Calculated properties

crystal; space group; case; theory; remark; principal ¹⁸⁹Os hyperfine coupling constant (smallest in magnitude) [MHz]; principal Os-189 HFCC of intermediate magnitude [MHz]; largest-magnitude principal value of the ¹⁸⁹Os hyperfine tensor [MHz]
rutile TiO2; #136; Os_Ti defect, charge +3, spin 1/2, about D2h symmetry, nucleus: Os with 6 O at 1.84 to 1.88 Å, part of the defect and with the most spin; HSE06; "transition-metal guests' couplings missed their lab check; much of the isotropic part may be the PAW potential's error; the PAW potential made test molecules' isotropic parts too large; the orbital term is left out, and may be large; the isotropic part lacks core polarization; in a test radical the isotropic part was over 25% off the all-electron value"; -237; -244; -482